1. V_O at the 180° (100) domain wall in orthorhombic Pca2_1 Hf$_{0.5}$Zr$_{0.5}$O$_{2}$, with the tetragonal pattern kept and the polar layers in register, cations ordered in planes that alternate along c, charge 0, defect at (0.25, 0.75, 0.25) of the non-polar parent's cell, 3-fold O site, one defect per 51 Å² of wall: HSE06 on r2SCAN+rVV10 geometries (remark: not checked against measurements; the wall slides freely from some places; the fixed cell favours places midway through a step) binding energy to the wall (positive if they attract) 0.133 eV